formula; space group; functional; result
tetragonal Al2FePd; No. 123; r2SCAN; "unscreened free-carrier plasma energy ħω_p 3.98 eV; lowest bare plasma energy over all polarisations 2.41 eV; energy of the lowest plasmon mode 18.98 eV; fraction of incident sunlight absorbed by an opaque specimen 48 %; visible transmittance T_vis at a film thickness of 10 nm 23 %; energy width ΔE of the hyperbolic window 0.00 eV"
orthorhombic LaRh2Sb2Ta; No. 31; r²SCAN shifted to the HSE06 gap; "calculated absorption threshold measured from the band-gap energy 0.33 eV; energy at which direct absorption first reaches 10 per micrometre 1.65 eV; optical absorption coefficient for vertical transitions at a wavelength of 589 nm 30 per μm; limiting efficiency of a 0.5-micrometre-thick solar cell based on the direct absorption spectrum 21.9 %"
monoclinic AgCl5Zr; No. 15; r²SCAN+rVV10; "in-plane electron effective mass 0.92 m_e; m_e* (DOS) 2.7 m_e; N_c at 300 K 1.1e+20 cm⁻³; energy separation between the two lowest conduction bands 0.11 eV; effective mass of holes 7.1 m_e; hole eff. mass (in-plane) 13 m_e"
tetragonal F8Fe2Mn; No. 121; r²SCAN + spin-orbit coupling; "magneto-crystalline anisotropy energy density K_MCA 0.16 MJ/m³; MCA energy 0.042 meV per magnetic atom"
cubic CoMoTaTi; No. 216; r2SCAN; "partial DOS of Ti 3d states at E_F per eV and Ti atom 0.34; partial DOS of Ta 5d states at E_F per eV and Ta atom 0.31; partial DOS of Mo 4d states at E_F per eV and Mo atom 0.28; partial DOS of Co 3d states at E_F per eV and Co atom 0.20"
Rb3WF6; P4/mnc; r²SCAN+U; "average net Bader charge per Rb atom 0.91 e; average net Bader charge per W atom 2.19 e; average net Bader charge per F atom -0.82 e"
orthorhombic AsPSe3; No. 46; r²SCAN+rVV10; "arsenic 4s occupation number per atom 1.8; normalized first moment of the occupied As 4s projected density of states about the VBM -10.30 eV; arsenic 4p occupation number per atom 2.8; phosphorus 3p occupation number per atom 3.0; selenium 4p occupation number per atom 4.3; normalized first moment of the occupied Se 4p projected density of states about the VBM -2.52 eV"
tetragonal Pd7Si2Sn; No. 139; r2SCAN; "interband part of Im ε(ω) at a photon energy of 3 eV 10; interband part of Im ε(ω) at a photon energy of 5 eV 6.6"
rhombohedral AlIn2LaPd4; No. 166; r2SCAN; "average net Bader charge per La atom 1.60 e; average net Bader charge per Pd atom -1.03 e; average net Bader charge per In atom 0.44 e; average net Bader charge per Al atom 1.66 e"
tetragonal B2Fe5Ti2W; No. 127; r2SCAN; "interband part of Im ε(ω) at a photon energy of 3 eV 24; interband part of Im ε(ω) at a photon energy of 5 eV 11"
orthorhombic Ag4Ga; No. 43; r2SCAN; "real relative permittivity (n² − k²) at 633 nm -19; imaginary part of the dielectric function at 633 nm 17"
tetragonal Bi2Eu4O; No. 139; r²SCAN+rVV10; "logarithmic volume derivative of the magnetic moment 0.00; B 47.6 GPa"